First-principles data

Formula	Space group	Theory	Real part of the dielectric function at 633 nm	ε_2 at 633 nm
In3GaTe4	I-42m	r²SCAN+rVV10	21	6.9
Sc5S7	C2/m	r2SCAN	6.8	0.76
Ti4IrC2	Cmcm	r2SCAN	2.6	19
Ca4BiAsN	I4mm	r²SCAN+rVV10	3.3	0.37
La2Ir2Sn	C2/c	r2SCAN	4.8	19
Zr2AgIn	I4/mmm	r2SCAN	1.2	14
Y2Ru5AlSi2	P4/mbm	r2SCAN	7.4	13
Pd7P3	R-3	r2SCAN	-3.2	16
Rh2SnSi	P21/c	r2SCAN	7.6	18
GdTcRhSi2	I-4m2	r2SCAN	3.4	22
Zr2Rh5ZnB2	P4/mbm	r2SCAN	0.86	24
Sc2Rh4GeSi	Amm2	r2SCAN	5.9	22
Ba2LaPt4Sn3	P-4m2	r2SCAN	-4.3	12
ScNi9Al2	P4/mmm	r2SCAN	-9.4	30
AuSnSe2	R-3m	r²SCAN+rVV10	8.5	5.8
Rh2CuSi	P4/mmm	r2SCAN	0.26	19
Ca2Pt4AlGe3	P-4m2	r2SCAN	-10	13
Ca2RhCu3	R-3m	r2SCAN	-8.4	23
ScMg2Cu3	P4/mmm	r2SCAN	-11	11
Ca5Pt3	I4/mcm	r2SCAN	-7.9	14
Sc2Ni3Si	R-3m	r2SCAN	-4.7	15
argentous fluoride	P21/m	r2SCAN	5.3	1.5
Y3RhIr2Al2Sn	Amm2	r2SCAN	2.3	13
Ca2YPt4Ga3	P-4m2	r2SCAN	-6.2	13
DyPtGe2	Immm	r2SCAN	6.1	20
dibismuth tetroxide	I41/amd	r2SCAN	1.6	0.33
Ca2Zn17	R-3m	r2SCAN	-8.2	30
Nb6Mo5Pd	Immm	r2SCAN	-13	34
Sc3Cu2Ag	P4/mmm	r2SCAN	-2.7	7.1
La6PtZn5	Cmmm	r2SCAN	-4.3	21
MoFeSi	F-43m	r2SCAN	0.17	51
Ni5AlB2	Immm	r2SCAN	-6.5	16